With r2SCAN ΔSCF on r2SCAN+rVV10 geometries, we obtain for a surface Rh atom (bonded to 9 Rh, and to Se of the adsorbate; 0.1 Å above the adsorbate-free surface's top heavy atom) beside reacted H2Se (split into Se (on Rh) and 2 × H (on Rh)) on clean (111) surface of rhodium (adsorbed at a surface density of 1.01 × 10¹⁴ per cm²) (remark: its lab check passed, but had no case like this; other products may be lower) a Rh 3d5/2 core-electron binding energy (CEBE) from E_F on a scale anchored to one measured line of 307.09 eV, a ΔE_B(Rh 3d5/2) relative to the substrate line of -0.13 eV, a ΔBE_initial(Rh 3d5/2) vs. substrate peak of -0.28 eV and a Rh 3d5/2 core-level shift from the substrate line (final-state part only) of 0.15 eV.
Calculations on a Zn atom (neighbours O at 1.86, 1.96 and 1.98 Å; nearest metal Zn at 2.87 Å; 2.13 Å from the defect) at an O vacancy (charge +1; the missing O was bonded to 1 In, 1 Ga and 1 Zn; nearest metals In at 1.8 Å, Zn at 2.1 Å, Ga at 2.8 Å, In at 3.0 Å and Ga at 3.3 Å) in low-density amorphous structure of InGaZnO4 at 5.24 grams per cubic centimetre with DFT (r2SCAN) (remark: not checked against measurements; a learned potential made the glass; the isotropic part lacks core polarization; this form is never the stable one in HSE06) yield a zinc-67 isotropic hyperfine constant of 7.0 MHz, a ⁶⁷Zn hyperfine tensor eigenvalue closest to zero of 4.5 MHz, a ⁶⁷Zn hyperfine tensor eigenvalue of second-largest magnitude of 6.2 MHz and a largest-magnitude principal value of the ⁶⁷Zn hyperfine tensor of 10.2 MHz.
With transition-state theory on r2SCAN+rVV10 with PBEsol's prefactor, we obtain for a single Cu adatom on the Pd(111) surface (remark: this method missed its lab check on barriers; the slab's magnetism may be an artefact; only a scale, as the barrier is under 3 kT) a hopping rate per path in the easiest direction at 250 °C of 1.4e+11 s⁻¹ and a hopping rate per path in the easiest direction at 400 °C of 2.6e+11 s⁻¹.
With rev-vdW-DF2, we obtain for the reaction 3 Rh(acac)3(g) + 8 SiH2I2(g) → Rh3Si4(s) + 4 SiI4(g) + 9 CH3CCH(g) + 9 CH2CO(g) + 7/2 H2(g) + 9 H2O(g) (acac: acetylacetonate) (remark: this method missed its lab check, putting depositions too far uphill) an electronic energy change of the reaction, ΔE of 22.49 eV, a Δ_rG at 200 °C, p_i = 1 bar for every gas of 2.82 eV, a Δ_rG at 300 °C, p_i = 1 bar for every gas of -0.94 eV and a Δ_rG at 400 °C, p_i = 1 bar for every gas of -4.66 eV.
With HSE06 ΔSCF on r2SCAN+rVV10 geometries, we obtain for a Mg atom (bonded to 4 C, and to 2 Si of the surface) of intact adsorbed MgCp2 on unpassivated silicon (100) in the p(2×2) tilted-dimer structure (adsorbed at a surface density of 0.85 × 10¹⁴ per cm²) (remark: not checked against measurements; partly dissociated, with a bond stretched by over 18%) a core-level Mg 2p3/2 binding-energy shift (relative to Mg bonded to 10 C in gaseous MgCp2) of -0.47 eV.
With PBE0-D3(BJ)/SMD//B3LYP-D4, we obtain for the aqueous reaction HCl + GaCl2(PH2)(H2O) → PH3 + GaCl3(H2O) (undissociated molecules at 1 mol/L in pure water, no explicit solvent) (remark: checked against only a few measurements) a reaction free energy at 25 °C of -62.5 kJ mol⁻¹.
Calculations on the reaction SiH3CH3(g) → SiH2CH3* + H* (dissociative adsorption) at the two atoms of one dimer (bare Si and bare Si) on clean Si(001)-2×1 with a single Ga atom immediately beneath the site (2.36 nm² surface cell) with rev-vdW-DF2//r2SCAN+rVV10 (remark: not checked against measurements) yield an adsorption energy of the reactant before it reacts (negative values mean binding) of -0.54 eV and a reaction energy from separated reactants to product of -2.07 eV.
With hybrid DFT (HSE06), we obtain for a phosphorus dopant on a tungsten site in 2H-tungsten(IV) sulfide (space group P63/mmc) (remark: this method missed its lab check) a most positive thermodynamically stable charge state of 0.00 e and a minimum stable charge q_min of -1 e.